Computed values

Calculations on LaPd3O4 (Pm-3n, no. 223) with r2SCAN yield a shear modulus μ of 44 GPa and a modulus of elasticity of 121 GPa.